Simulation summary

1. orthorhombic Ba2Ga6O11 in Pnnm, No. 58, hydrogen interstitial: DFT-HSE06 (+/-) transition level above the valence band 3.62 eV, (+/-) transition level below the conduction band 0.92 eV
2. triclinic Ga7AlO12 in P-1, No. 2, nitrogen-on-oxygen substitution, Wyckoff position 2i (0.29, 0.06, 0.28): r2SCAN with HSE06 band edges (+/0) donor level above the valence band 1.16 eV, (+/0) donor level below the conduction band 3.22 eV, (0/-) acceptor level above the valence band 1.86 eV, (0/-) acceptor level below the conduction band 2.52 eV
3. gallium(III) nitride (GaN), complex of a gallium vacancy defect and a calcium-on-gallium substitution: DFT-HSE06 (remark: the host may rearrange around Ca_Ga–v_Ga(-1); Ca_Ga–v_Ga can rearrange into a lower defect) (-/3-) transition level above the valence band 2.23 eV, (-/3-) transition level below the conduction band 0.96 eV
4. cubic Ga8As7P in F-43m, No. 216, magnesium-on-gallium substitution, Wyckoff position 16e at (0.62, 0.62, 0.62): DFT-HSE06 (0/-) acceptor level above the valence band 0.03 eV, (0/-) acceptor level below the conduction band 1.46 eV
5. yavapaiite-type BaGe(PO4)2 in C2/m, Sb on Ge's site: r2SCAN with HSE06 band edges (+/-) transition level above the valence band 3.85 eV, (+/-) transition level below the conduction band 2.69 eV
6. SrCa3Te4 in Cmmm, N on Te's site, site 4i at 0 0.25 0: DFT-HSE06 (remark: further charges may be stable) (+/-) transition level above the valence band 0.56 eV, (+/-) transition level below the conduction band 1.75 eV
7. orthorhombic K2AlF5·H2O in Cmcm, No. 63, barium-on-potassium substitution: r2SCAN with HSE06 band edges (+/-) transition level above the valence band 6.85 eV, (+/-) transition level below the conduction band 1.50 eV
8. m-zirconium dioxide, complex of an oxygen vacancy defect and a carbon-on-oxygen substitution: PBE0 (0/-) acceptor level above the valence band 4.76 eV, (-/2-) double acceptor level above the valence band 5.10 eV
9. Mg3(BO3)F3 in P63/m, F vacancy: DD-RSH-CAM (+/0) donor level above the valence band 7.29 eV, (+/0) donor level below the conduction band 3.43 eV, (0/-) acceptor level above the valence band 8.62 eV, (0/-) acceptor level below the conduction band 2.11 eV
10. monoclinic Y4C7 in P21/c, No. 14, boron-on-carbon substitution, on the 2a site, fractional coordinates 0, 0, 0: r2SCAN with HSE06 band edges (3+/2+) triple donor level above the valence band 0.28 eV, (3+/2+) triple donor level below the conduction band 0.02 eV, (2+/+) double donor level above the valence band 0.29 eV, (2+/+) double donor level below the conduction band 0.01 eV, (+/0) donor level above the valence band 0.30 eV, (+/0) donor level below the conduction band 0.00 eV
11. AgPO3 in P21/c, interstitial H: r2SCAN with HSE06 band edges (+/-) transition level above the valence band 2.69 eV, (+/-) transition level below the conduction band 1.14 eV
12. o-hafnia in Pca21, No. 29, complex of a magnesium-on-hafnium substitution and a lanthanum-on-hafnium substitution: DFT-r2SCAN (remark: the host may rearrange around La_Hf–Mg_Hf(+2); the host may rearrange around La_Hf–Mg_Hf(+1)) (2+/+) double donor level above the valence band -0.25 eV
13. ScAlO3 perovskite in Pnma, O vacancy, site 8d at 0.19 0.56 0.69: DD-RSH-CAM (remark: further charges may be stable) (2+/+) double donor level above the valence band 4.30 eV, (2+/+) double donor level below the conduction band 3.94 eV, (+/0) donor level above the valence band 4.86 eV, (+/0) donor level below the conduction band 3.38 eV, (0/-) acceptor level above the valence band 7.16 eV, (0/-) acceptor level below the conduction band 1.08 eV
14. Zr(PO4)F in C2/c, Ta on Zr's site: DFT-HSE06 (+/0) donor level above the valence band 4.40 eV, (+/0) donor level below the conduction band 1.73 eV, (0/-) acceptor level above the valence band 5.78 eV, (0/-) acceptor level below the conduction band 0.35 eV
15. bixbyite In2O3 in Ia-3, O vacancy: DFT-HSE06 (2+/+) double donor level above the valence band 2.52 eV, (2+/+) double donor level below the conduction band 0.08 eV
16. monoclinic Cu2MgSiTeSe3 in Cm, No. 8, selenium vacancy defect, on the 2a site, fractional coordinates 0.89, 0, 0.74: DD-RSH-CAM (remark: further charges may be stable) (2+/0) transition level above the valence band 0.38 eV, (2+/0) transition level below the conduction band 1.89 eV
17. cubic perovskite strontium metasilicate, lanthanum-on-strontium substitution: r2SCAN with HSE06 band edges (+/0) donor level above the valence band 4.70 eV, (+/0) donor level below the conduction band 0.01 eV
18. wurtz-kesterite Ag2ZnSiS4, sulfur vacancy defect, on the 2a site, fractional coordinates 0.82, 0.34, 0.72: DFT-HSE06 (remark: further charges may be stable) (2+/0) transition level above the valence band 0.91 eV, (2+/0) transition level below the conduction band 2.04 eV
19. rutile SnO2 in P42/mnm, vacancy of Sn next to interstitial H: PBE0 (remark: v_Sn–H_i(+1) can rearrange into a lower defect; the host may rearrange around v_Sn–H_i(+1); the host may rearrange around v_Sn–H_i(0); v_Sn–H_i can rearrange into a lower defect) (+/0) donor level above the valence band 1.75 eV
20. magnesia (MgO), complex of the hydrogen interstitial and a sodium-on-magnesium substitution: DFT-r2SCAN (0/2-) transition level above the valence band 4.59 eV
21. triclinic Ag3Cu3P2S8 in P1, No. 1, sulfur self-interstitial: DFT-HSE06 (+/0) donor level above the valence band 0.39 eV, (+/0) donor level below the conduction band 1.95 eV, (0/2-) transition level above the valence band 2.02 eV, (0/2-) transition level below the conduction band 0.31 eV
22. Sc3Ga5O12 in Ia-3d, interstitial H: r2SCAN with HSE06 band edges (+/-) transition level above the valence band 4.26 eV, (+/-) transition level below the conduction band 1.19 eV
23. orthorhombic Ga4SnO7 in Pmn21, No. 31, gallium antisite on the tin site: DD-RSH-CAM (+/0) donor level above the valence band 3.13 eV, (+/0) donor level below the conduction band 2.04 eV, (0/-) acceptor level above the valence band 3.59 eV, (0/-) acceptor level below the conduction band 1.58 eV
24. KDyS2 in R-3m, interstitial S: r2SCAN+rVV10 with HSE06 band edges (remark: 4f levels left out) (2+/+) double donor level above the valence band 0.38 eV, (2+/+) double donor level below the conduction band 2.84 eV, (+/0) donor level above the valence band 0.46 eV, (+/0) donor level below the conduction band 2.76 eV, (0/2-) transition level above the valence band 3.05 eV, (0/2-) transition level below the conduction band 0.16 eV